First-principles data

Compound, Space group, System, Functional, Remark, Result
Al5As5GaP, P3m1, "(0001) biaxial strain, ε = +2.4%", PET-OMAD-S (machine-learned potential), -, cell volume per atom 23.3 Å3/atom
HfO4Sn, C2/m, -, GGA-PBEsol, doubtful: two programs disagree under PBEsol, "κ_l,avg (300 K) 13.18 W/m-K; lattice thermal conductivity (κ_xx + κ_yy + κ_zz)/3 at 300 K with one isotope per element 13.29 W/m-K"
AsMgTe, Pmn21, -, GGA-PBEsol, -, formation energy -0.29 eV/atom
B4Co4Mn3Ni, Amm2, -, r2SCAN meta-GGA, doubtful, formation energy -0.27 eV/atom
SSeSi, Ima2, "(010) biaxial strain, ε = -1%", rVV10, doubtful: it relaxed to a cell whose proportions differ from the given one's by over 8%; without LO-TO splitting, highest Γ-point phonon frequency 555 cm-1
Ti4Mo3Rh, Pmmm, -, GGA-PBEsol, -, formation energy -0.30 eV/atom
CdMn2Si, P4/mmm, -, LDA+SOC, -, DOS near E_F (about ±0.2 eV) 0.665 states/eV per atom; largest atomic spin magnetic moment 2.099 μ_B; magnitude of the largest atomic orbital magnetic moment 0.034 μ_B
Rb2TlI3, Immm, -, GW (G₀W₀@HSE06), -, calculated band gap 5.51 eV